Computed values

MgIn2GeN4 [I-42m] | PET-OMAD-S (machine-learned potential) | volume 13.6 Å³ per atom